Q: What does r2SCAN+rVV10 give for the band of the N-H stretch of weakly hydrogen-bonded NH2 bonded to Hf and Si (one mode per cell) at the reacting site after the step N-H* + HfCl4 → N-HfCl3* + HCl on alpha-cristobalite SiO2 (101) surface carrying 4.9 × 10¹⁴ NH2/cm² (1.6 nm² cell) (remark: one of several forms of this termination; the product may have lower forms)?
A: The mean length of the bonds involved in the stretch is 1.023 Å, the longitudinal Cartesian force constant between the bonded atoms is 38.2 eV/Å² and the d(H···N) is 2.52 Å.